Simulation summary

transition-state theory on r2SCAN+rVV10 run on Ru (101̄0), bare, reaction Ru(EtCp)2 → Ru(EtCp)* + EtCp* (Ru(EtCp)2 = bis(ethylcyclopentadienyl)ruthenium) at a full inhibitor layer of aniline (bound by aniline → C6H6N* + ½ H2; 3.3 per nm²), 0.92 nm² cell, gas at 10 Pa (remark: not checked against measurements; crowded by its periodic images; from a constrained structure, not a true saddle; r2SCAN+rVV10's magnetism here may be an artefact; the final products' energy is unknown; the inhibitors move aside, over an unknown barrier; with estimated vibrations) finished: log10 of the net rate per site in s⁻¹ at 150 °C, ignoring competing reactions = -55.7, log10 of the net rate per site in s⁻¹ at 250 °C, ignoring competing reactions = -45.3, log10 of the net rate per site in s⁻¹ at 350 °C, ignoring competing reactions = -38.1
r2SCAN+rVV10 run on a-SiO₂ slab with 4.1 surface OH per nm², reaction O-[C3H9Si]* + Si(NCO)4 → O-Si(NCO)3* + [C3H9Si]NCO at a full inhibitor layer of (dimethylamino)trimethylsilane (bound by SiMe3(NMe2) + H* → SiC3H9* + C2H7N; 2.8 per nm²), less one molecule per cell,, 1.45 nm² cell (remark: one patch of a glass that a learned potential made; the slab has a lower form) finished: Bader net atomic charge of the reacting O at the saddle point = -1.65 e, Bader net atomic charge of the reacting N at the saddle point = -1.75 e
ωB97M-V//r2SCAN+rVV10 run on a-Al₂O₃ slab with 7.2 surface OH per nm², MoO2Cl2 adsorbed on a full inhibitor layer of pinacolborane (bound by HBpin + H* → BC6H12O2* + H2; 2.7 per nm²), less one molecule per cell,, 1.11 nm² cell (remark: not checked against measurements; includes a rearrangement of the surface; one patch of a glass that a learned potential made; the slab has a lower form) finished: adsorption energy of the intact molecule, negative when bound = -1.58 eV
r2SCAN+rVV10 run on bare W(110), reaction MoO2(acac)2 → C10H13MoO6* + H* (by C-H scission; MoO2(acac)2 = bis(acetylacetonato)dioxomolybdenum) at a full inhibitor layer of aniline (bound by aniline → C6H6N* + ½ H2; 2.7 per nm²), 1.48 nm² cell (remark: not checked against measurements; a product has no bond to the surface, and might desorb) finished: E(adsorbed products) − E(separated reactants) = -1.27 eV